Calculated properties

- ZrS2 monolayer on a polar CuInP2Se6 monolayer, commensurate √3×√3 on 1×1 cells, rotated by 30°, strain applied to the polar layer, as its dipole turns from pointing away from ZrS2 to pointing at it: HSE06 on r2SCAN+rVV10 geometries (remark: not checked against measurements) change in valence band alignment (VBM of ZrS2 referenced to the polar layer's VBM) -0.325 eV, CBO change (ZrS2 minus polar layer) -0.338 eV, shift in mean atomic-site electrostatic potential of ZrS2 with respect to that of the polar layer 0.335 V